Computed values

compound & space group & functional & rms displacement u$_{rms}$ of Te along [100] at T = 298 K [Å] & u$_{rms}$(Te) along b at 298 K [Å] & rms displacement of Te along c at 298 K [Å] \\
\hline
Cu$_{2}$GeTe$_{3}$ & #44 & r²SCAN+rVV10 & 0.108 & 0.102 & 0.104 \\